Calculated properties

Formula & Case & Functional & Remark & Forward barrier from the adsorbed state [eV] & Relative energy of the TS (separated reactants = 0) [eV] & E(TS) − E(adsorbed products) [eV] & Overall barrier for reaction and desorption, taken as the largest uphill energy difference from any earlier to any later state [eV] \\
\hline
α-cristobalite SiO2(101) with 4.9 single silanols per nm² & reaction O-H* + InEt3 → O-InEt2* + C2H6 (first ligand exchange), 1.63 nm² cell & rev-vdW-DF2//r2SCAN+rVV10 & r2SCAN+rVV10 missed its lab check on barriers & 0.45 & -0.42 & 1.81 & 0.45 \\